DFT results

In2AlGa3P6 (P1) by PBE0 -> calculated energy gap 2.96 eV
TiSi2C3 (P3m1), at 15 GPa by PBEsol+DMFT -> calculated energy gap 1.23 eV